First-principles data

1. BaTiTeO6 (P312, #149): an optimally tuned hybrid (PBE-based) optimally tuned short-range exact-exchange fraction 24.8 %, Wannier spread Ω of the orbital used for tuning 1.91 Å²
2. CsCuZrSe3 (Cmcm, #63): an optimally tuned hybrid (PBE-based) optimally tuned short-range exact-exchange fraction 31.6 %, Wannier spread Ω of the orbital used for tuning 2.78 Å²
3. Be2GaPN4 (Pc, #7): an optimally tuned hybrid (PBE-based) optimally tuned short-range exact-exchange fraction 27.2 %, Wannier spread Ω of the orbital used for tuning 1.33 Å²
4. wurtzite-derived Zn3WN4: an optimally tuned hybrid (PBE-based) optimally tuned short-range exact-exchange fraction 17.2 %, Wannier spread Ω of the orbital used for tuning 1.67 Å²
5. MgCdTe2 (I-42d): an optimally tuned hybrid (PBE-based) optimally tuned short-range exact-exchange fraction 40.5 %, Wannier spread Ω of the orbital used for tuning 2.94 Å²
6. BaH2S4 (P21, #4): an optimally tuned hybrid (PBE-based) optimally tuned short-range exact-exchange fraction 35.2 %, Wannier spread Ω of the orbital used for tuning 7.48 Å²
7. Tl3NbO4 (Pmn21, #31): an optimally tuned hybrid (PBE-based) optimally tuned short-range exact-exchange fraction 19.9 %, Wannier spread Ω of the orbital used for tuning 3.51 Å²
8. Li4CuGa2AsS8 (P-42m): an optimally tuned hybrid (PBE-based) optimally tuned short-range exact-exchange fraction 31.1 %, Wannier spread Ω of the orbital used for tuning 2.89 Å²
9. aluminum antimonate (AlSbO4) (P-421m, #113): an optimally tuned hybrid (PBE-based) optimally tuned short-range exact-exchange fraction 30.7 %, Wannier spread Ω of the orbital used for tuning 0.89 Å²
10. CdAlSbSe (R3m, #160): an optimally tuned hybrid (PBE-based) optimally tuned short-range exact-exchange fraction 29.9 %, Wannier spread Ω of the orbital used for tuning 3.84 Å²
11. Na3TlLa4Se8 (R-3m): an optimally tuned hybrid (PBE-based) optimally tuned short-range exact-exchange fraction 34.4 %, Wannier spread Ω of the orbital used for tuning 4.03 Å²
12. CsSi3BP4 (P21/m, #11): an optimally tuned hybrid (PBE-based) optimally tuned short-range exact-exchange fraction 21.2 %, Wannier spread Ω of the orbital used for tuning 2.85 Å²
13. monoclinic lutetium oxide (C2/m, #12): an optimally tuned hybrid (PBE-based) optimally tuned short-range exact-exchange fraction 27.8 %, Wannier spread Ω of the orbital used for tuning 1.18 Å²
14. SiOSe (Pnma, #62): an optimally tuned hybrid (PBE-based) optimally tuned short-range exact-exchange fraction 43.2 %, Wannier spread Ω of the orbital used for tuning 2.18 Å²
15. gallium(III) sulfide (Ga2S3) (Imm2, #44): an optimally tuned hybrid (PBE-based) optimally tuned short-range exact-exchange fraction 30.3 %, Wannier spread Ω of the orbital used for tuning 2.02 Å²
16. LiBTeO5 (P21/c): an optimally tuned hybrid (PBE-based) optimally tuned short-range exact-exchange fraction 30.0 %, Wannier spread Ω of the orbital used for tuning 0.82 Å²
17. Ba6Cd2As2S5 (R-3m, #166): an optimally tuned hybrid (PBE-based) optimally tuned short-range exact-exchange fraction 23.2 %, Wannier spread Ω of the orbital used for tuning 4.36 Å²
18. Pb3P4O13 (P1): an optimally tuned hybrid (PBE-based) optimally tuned short-range exact-exchange fraction 32.2 %, Wannier spread Ω of the orbital used for tuning 1.02 Å²
19. AgBe2AlTe4 (Pmn21, #31): an optimally tuned hybrid (PBE-based) optimally tuned short-range exact-exchange fraction 33.1 %, Wannier spread Ω of the orbital used for tuning 3.24 Å²
20. chalcopyrite-type CuPN2: an optimally tuned hybrid (PBE-based) optimally tuned short-range exact-exchange fraction 27.7 %, Wannier spread Ω of the orbital used for tuning 2.08 Å²
21. CsCu2VS4 (Ama2, #40): an optimally tuned hybrid (PBE-based) optimally tuned short-range exact-exchange fraction 22.3 %, Wannier spread Ω of the orbital used for tuning 2.48 Å²
22. alpha-lithium gallate: an optimally tuned hybrid (PBE-based) optimally tuned short-range exact-exchange fraction 27.2 %, Wannier spread Ω of the orbital used for tuning 1.17 Å²
23. Sr3SnS (Pnma): an optimally tuned hybrid (PBE-based) optimally tuned short-range exact-exchange fraction 22.2 %, Wannier spread Ω of the orbital used for tuning 6.74 Å²
24. Al4Sb2Te2Se (Cc): an optimally tuned hybrid (PBE-based) optimally tuned short-range exact-exchange fraction 29.6 %, Wannier spread Ω of the orbital used for tuning 3.87 Å²
25. tetraarsenic trisulfide (As4S3) (P21/m, #11): an optimally tuned hybrid (PBE-based) optimally tuned short-range exact-exchange fraction 31.3 %, Wannier spread Ω of the orbital used for tuning 4.33 Å²
26. CaY2HfSe6 (C2/m): an optimally tuned hybrid (PBE-based) optimally tuned short-range exact-exchange fraction 36.0 %, Wannier spread Ω of the orbital used for tuning 2.61 Å²
27. MgZnO2 (Fd-3m, #227): an optimally tuned hybrid (PBE-based) optimally tuned short-range exact-exchange fraction 28.3 %, Wannier spread Ω of the orbital used for tuning 0.95 Å²
28. Sr2CuAsTe (P63/mmc, #194): an optimally tuned hybrid (PBE-based) optimally tuned short-range exact-exchange fraction 27.6 %, Wannier spread Ω of the orbital used for tuning 3.65 Å²
29. Sr2CaO3 (P-3m1): an optimally tuned hybrid (PBE-based) optimally tuned short-range exact-exchange fraction 26.6 %, Wannier spread Ω of the orbital used for tuning 1.38 Å²
30. W3PoTe12O48 (P-1, #2): an optimally tuned hybrid (PBE-based) optimally tuned short-range exact-exchange fraction 25.3 %, Wannier spread Ω of the orbital used for tuning 0.84 Å²
31. Li3Ti3Ta5Ir8Si8 (R3m): an optimally tuned hybrid (PBE-based) optimally tuned short-range exact-exchange fraction 8.7 %, Wannier spread Ω of the orbital used for tuning 2.59 Å²
32. Mg3ZnO4 (C2/m, #12): an optimally tuned hybrid (PBE-based) optimally tuned short-range exact-exchange fraction 32.5 %, Wannier spread Ω of the orbital used for tuning 0.88 Å²